First-principles data

GGA-PBEsol run on ordered Sc0.5Al0.5N [C2/m] finished: Al-site bond length averaged over the 6 nearest neighbours = 2.098 angstrom